First-principles data

Crystal  Symmetry  Theory  Remark  Formation energy [eV per atom]
Mg2Si2PSb2As  C2  DFT (PBEsol)  -  -0.15
K2ZrBr5I  I4mm  r2SCAN meta-GGA  -  -1.87
Mg4ZrAg  P4/mmm  HSE06 hybrid DFT  -  -0.07
VNbO5  #129  r2SCAN meta-GGA  doubtful: it includes the strain energy of another functional's geometry  -2.56
K2TaBiO6  #225  TM  -  -1.99
Sn2Si2CGe3  #25  PET-OMat-S (machine-learned potential)  -  0.34
Lu3C  #71  r2SCAN meta-GGA  -  -0.32
CuInSnTe3Se  P1  DFT (PBEsol)  -  -0.21
GaAlS3  #9  PET-OMat-S (machine-learned potential)  -  -0.87
ZrPtAl  P63/mmc  MS0  -  -1.07
WMoN  #10  rVV10  doubtful: it includes the strain energy of another functional's geometry  -0.16
LaCo2Si  R-3m  MACE-MPA-0 (machine-learned potential)  -  -0.48